DFT results

## O–Si bond scission in adsorbed SiO on Mo(110) with an O precoverage of 10.7 × 10^14 cm⁻², simulation cell of 1.12 nm² in the surface plane
optB88-vdW//rev-vdW-DF2 results
remark: the same calculation in rev-vdW-DF2 missed its lab check on clean surfaces' barriers; the layer has a lower arrangement that the search missed; the saddle has no imaginary mode on a rigid slab; the layer rearranges into a higher form than its reference, and a lower one may exist; any barrier to entering the layer is left out
apparent activation barrier, referenced to the gas-phase reactant: -1.89 eV

## decomposition of surface-bound CH3CH2OH to surface-bound CH3CHOH and H on Rh(111) with 9.9 coadsorbed CO per nm², simulation cell of 1.01 nm² in the surface plane
RPBE//rev-vdW-DF2 results
remark: the barrier may be too high, as the path starts above the reactants' lowest state; the barrier may be too low, as DFT didn't follow the whole path; any barrier to entering the layer is left out
apparent activation barrier, referenced to the gas-phase reactant: 1.21 eV

## the reaction Ru(acac)3* → Ru(CH3C(O)CHC(CH2)O)(acac)2* + H* on Ru(10-11), acac: acetylacetonate
RPBE//rev-vdW-DF2 results
remark: the barrier may be far too high, as the path may not begin at the reactant's lowest pose
apparent activation barrier, referenced to the gas-phase reactant: -0.42 eV